Task: estimate the r2SCAN meta-GGA result for an O atom (bonded to 2 In and 1 Zn; 3.13 Å from the defect) at an O vacancy holding one H (charge +1; as H on metal; the missing O was bonded to 2 Ga and 1 Zn; nearest metals Ga at 1.8 Å, Zn at 1.9 Å, Ga at 2.6 Å, Ga at 2.7 Å and Ga at 3.7 Å) in amorphous In-Ga-Zn oxide (In:Ga:Zn = 2:1:1) (remark: such values missed their lab check; a learned potential made the glass).
Answer: ¹⁷O quadrupole coupling C_Q (eQV_zz/h) 4.34 MHz and quadrupolar asymmetry parameter η_Q 0.54

Q: What does r2SCAN meta-GGA give for an O atom (bonded to 1 In, 1 Ga and 2 Zn at 1.94 to 2.14 Å) in InGaZnO4 (amorphous, quench rate = 3 K/ps) (melt-quench model no. 8, without defects) (remark: such values missed their lab check; a learned potential made the glass)?
A: The ¹⁷O quadrupole coupling C_Q (eQV_zz/h) is 2.34 MHz and the quadrupolar asymmetry parameter η_Q is 0.26.